{"compound": "Ru(0001) (clean surface)", "system": "(ethylcyclopentadienyl)(pyrrolyl)ruthenium adsorbed, A = 1.01 nm² per cell", "method": "r2SCAN+rVV10", "remark": "crowded by its periodic images; the adsorbed molecule has a nearly broken bond", "shortest distance from the molecule's Ru to the surface's Ru [Å]": 2.59, "shortest distance from the molecule's N to the surface's Ru [Å]": 2.06, "shortest distance from the molecule's C to the surface's Ru [Å]": 2.23, "elongation of the molecule's most stretched Ru-C bond on adsorption [%]": 99, "net Bader charge of the adsorbed molecule [e]": -0.42}